r2SCAN on HSE06 geometries gives a vacancy–germanium defect pair ($\mathrm{v_{N}}$–$\mathrm{Ge_{Si}}$) in β-Si$_{3}$N$_{4}$ in No. 176 (charge -2, spin 1/2, on the N site with 3 Si at a mean 1.74 Å, about Cs symmetry, nucleus: N with 2 Si at 1.66 to 1.67 Å and 1 Ge at 2.15 Å, 2.15 Å from the atom with the most spin, mean of 2 alike) (remark: in a test radical the isotropic part was over 25% off the all-electron value) an isotropic ¹⁴N hyperfine coupling a of 40.1 MHz and an axial ¹⁴N hyperfine coupling b (A∥ = a + 2b) of 4.13 MHz.